Simulation summary

Compound; Method; Binding of NH3 [kJ/mol]; Binding of H2O [kJ/mol]; Binding of PH3 [kJ/mol]; Largest sphere that passes [Å]
Ge-substituted ATO-type GaPO4 in the H form; PBE-D4; 126; 73.0; 55.0; 3.9